Simulation summary

Task: estimate the r2SCAN meta-GGA result for Rb2LiVO4 in #36.
Answer: formation energy -2.44 eV per atom

Q: What does r²SCAN+rVV10 give for Cs2HfTe3 in #63?
A: The quadrupole coupling size (Hf) is 680 MHz and the highest NQR line (Hf) is 135 MHz.

Q: What does r²SCAN+rVV10 give for CuInZrTeSe2 in #63?
A: The states at the Fermi level is 0.026 per eV per atom.

Q: What does r²SCAN+rVV10 give for Na2ZnSn2S6 in #43?
A: The formation energy is -0.85 eV per atom.

Task: estimate the r2SCAN meta-GGA result for Ta6MnRu5 in #71.
Answer: states at the Fermi level per eV per atom of its element (Ta 5d) 0.70, states at the Fermi level per eV per atom of its element (Mn 3d) 0.63 and states at the Fermi level per eV per atom of its element (Ru 4d) 0.48

Task: estimate the r2SCAN meta-GGA result for VCu4ZnAl2 in #123.
Answer: plasma frequency 3.37 eV, rms Fermi velocity 4.50 ×10⁵ m/s, resistivity times mean free path 21.0 ×10⁻¹⁶ Ω m², lowest plasma frequency 2.05 eV, highest plasma frequency 3.87 eV and resistivity times mean free path along best axis 16.5 ×10⁻¹⁶ Ω m²

Task: estimate the r²SCAN+rVV10 result for HgF in I4/mmm.
Answer: field gradient Vzz (F) 7.06 ×10²¹ V/m² and field gradient's asymmetry (F) 0.00

Task: estimate the r²SCAN+U result for CoMnFeO4 in #91.
Answer: other spins edge below the valence band top 1.44 eV and other spins edge above the conduction band bottom 0.27 eV

Task: estimate the r²SCAN+rVV10 result for YIn2GaS6 in C2/c.
Answer: field gradient Vzz (Ga) -5.59 ×10²¹ V/m², field gradient's asymmetry (Ga) 0.45, quadrupole coupling size (Ga) 23.1 MHz and highest NQR line (Ga) 11.9 MHz

Task: estimate the r²SCAN+U+rVV10 result for TlAg2MnCl6 in #1.
Answer: site moments (Mn) 4.46 μB

Task: estimate the r2SCAN meta-GGA result for La2Pt2Ag3 in #12.
Answer: mean Bader basin volume (La) 21.5 Å³, mean Bader basin volume (Pt) 24.9 Å³ and mean Bader basin volume (Ag) 20.9 Å³

Q: What does r²SCAN+U give for ZnV3(P2O7)2 in #14?
A: The hole mass (at 8° from c) is 22 m_e.

Task: estimate the r2SCAN meta-GGA result for BaNiCuAl5 in #44.
Answer: nearest neighbours (Ni–Al) 2.28 Å, nearest neighbours (Cu–Al) 2.36 Å and nearest neighbours (Ba–Cu) 3.38 Å

Task: estimate the HSE06 hybrid DFT result for (C4H6O2N2)(C4H4O4) in P-1.
Answer: calculated least direct gap 4.09 eV and calculated band gap with spin-orbit coupling 3.96 eV

Task: estimate the r2SCAN meta-GGA result for K2Os3WO12 in Cm.
Answer: largest spin moment within a sphere 0.94 μB

Task: estimate the r²SCAN+rVV10 result for BaYbMnSe3 in #63.
Answer: volume 26.8 Å³ per atom

Q: What does r2SCAN meta-GGA give for HfZrPt6 in P4/mmm?
A: The colour CIELAB (L*) is 79, the colour CIELAB (a*) is 5, the colour CIELAB (b*) is -3 and the colour CIELAB (C*) is 6.

Task: estimate the r²SCAN with spin–orbit coupling result for C17H18BrO2P in #2.
Answer: valence spin splitting 0.00 meV, valence spin splitting coefficient α 0.00 eV Å, conduction spin splitting 0.00 meV and conduction spin splitting coefficient α 0.00 eV Å

Task: estimate the r²SCAN with spin–orbit coupling result for tetragonal sodium tetrahydridoborate in #137.
Answer: valence spin splitting 0.00 meV, valence spin splitting coefficient α 0.00 eV Å, conduction spin splitting 0.00 meV and conduction spin splitting coefficient α 0.00 eV Å

Task: estimate the r2SCAN meta-GGA result for CaAg2SiF8 in P2/m.
Answer: energy above hull 81 meV/atom, cohesive energy 4.46 eV/atom and density 4.27 g/cm³

Task: estimate the r2SCAN meta-GGA result for LuYSi2O7 in #5.
Answer: hole mass (at 5° from [10−1]) 2.0 m_e, hole mass (at 16° from [101]) 4.7 m_e and hole mass (along b) 5.5 m_e

Q: What does r²SCAN shifted to the HSE06 gap give for Sr2HfO4 in #142?
A: The refractive index at 589 nm (across c) is 1.92 and the refractive index at 589 nm (along c) is 1.96.

Task: estimate the r2SCAN meta-GGA result for Pd8BiP2 in C2/m.
Answer: mean Bader basin volume (Pd) 16.2 Å³, mean Bader basin volume (Bi) 19.9 Å³ and mean Bader basin volume (P) 12.2 Å³

Q: What does r2SCAN meta-GGA give for CsOsF8 in #129?
A: The nearest neighbours (Os–F) is 1.90 Å and the nearest neighbours (Cs–F) is 3.16 Å.

Q: What does r2SCAN meta-GGA give for SrMgAu in #129?
A: The states at the Fermi level is 0.65 per eV per atom.

Q: What does r²SCAN+U give for FrGdMo2O8 in #13?
A: The hole mass (along c) is 2.3 m_e, the hole mass (along b) is 3.5 m_e and the hole mass (normal to the bc plane) is 46 m_e.

Q: What does r²SCAN+U give for KWF5 in #15?
A: The nearest neighbours (W–F) is 1.93 Å and the nearest neighbours (K–F) is 2.59 Å.

Q: What does r²SCAN+rVV10 give for CsRb3K2Sb2 in #156?
A: The volume is 46.6 Å³ per atom.

Task: estimate the r²SCAN+U+rVV10 result for NiS2O6F2 in #147.
Answer: Curie Weiss temperature 4.7 K

Q: What does r²SCAN+rVV10 give for CsAs2Se3 in #62?
A: The nearest neighbours (As–Se) is 2.35 Å and the nearest neighbours (Cs–Se) is 3.56 Å.

Q: What does r²SCAN+rVV10 give for C13H16N4O5 in #9?
A: The electrons per atom (filled shells, N 2p) is 3.2 and the band centre from the valence band top (filled shells, N 2p) is -5.67 eV.

Task: estimate the r²SCAN+rVV10 result for lead tetrafluoroberyllate (PbBeF4) in #62.
Answer: hole density of states mass 8.0 m_e, effective density of valence states at 300 K 5.6e+20 per cm³ and distance to the next valence band 0.00 eV